Calculated properties

HSE06 run on CaF6Rb4 [R-3c, #167] finished: calculated Eg (direct) = 8.11 eV
r2SCAN run on Al13Ti7 (100) [Pmmm, #47] finished: surface energy = 1.9 J/m2
r²SCAN, against HSE06's band edges run on LiCu3HfTe4 [P-43m], interstitial H finished: donor ionisation energy (EC − ED) = 1.84 eV, energy of the defect's acceptor level (E_VBM = 0) = 0.96 eV, ionisation energy of the defect's deepest level with respect to the closer band edge = 0.96 eV
HSE06 run on Ba11PbBi8W4O36 [P1] finished: calculated band gap = 3.0 eV